First-principles data

Compound; Symmetry; Case; Functional; Lattice constant a [Å]; Lattice constant b [Å]; Lattice constant c [Å]; Mean distance from the doped site to its 4 nearest neighbours [Å]; Change in volume per atom [%]
ordered HgSe0.4Te0.6; Imm2; Al_Hg defect (site 3 of 3), dopant: Al, 20%; DFT (PBE); 4.588; 22.61; 6.521; 2.596; -1.138